Simulation summary

- 4H-silicon carbide, platinum interstitial (Pt_i), 4H phase, in the 0 charge state: r²SCAN (remark: such values missed their lab check; the frozen core may make Si's shifts 10 to 20% too large) initial-state Si 2p binding-energy shift from the perfect crystal (one atom 2.1 Å from the defect's centre) 0.10 eV, initial-state Si 2p binding-energy shift from the perfect crystal (one atom 2.3 Å from the defect's centre, the lower in value of 2 sorts there) 0.05 eV, initial-state Si 2p binding-energy shift from the perfect crystal (one atom 2.3 Å from the defect's centre, the higher in value of 2 sorts there) 0.46 eV, initial-state Si 2p binding-energy shift from the perfect crystal (one atom 2.5 Å from the defect's centre) -0.13 eV, initial-state Si 2p binding-energy shift from the perfect crystal (one atom 2.6 Å from the defect's centre) 0.14 eV, initial-state Si 2p binding-energy shift from the perfect crystal (one atom 2.8 Å from the defect's centre) -0.01 eV